DFT results

| Formula | Case | Theory | Remark | Initial-state contribution to the O 1s binding energy shift from the average over O atoms in the defect-free film [eV] | O 1s BE shift (initial state only, same atom, defective minus pristine) [eV] |
|---|---|---|---|---|---|
| amorphous InGaZnO4 | O atom (neighbours Ga at 1.84 Å (which has 4 O), Zn at 1.93 Å (4 O), Zn at 2.05 Å (4 O); 2.95 Å from the defect) at an O vacancy (charge 0; the missing O was bonded to 1 Ga and 3 Zn; nearest metals Zn at 1.7 Å, Zn at 1.8 Å, Ga at 1.8 Å, Zn at 2.6 Å and In at 3.4 Å) | r²SCAN | not checked against measurements; a learned potential made the glass; with the core hole its sign may differ | -0.17 | -0.34 |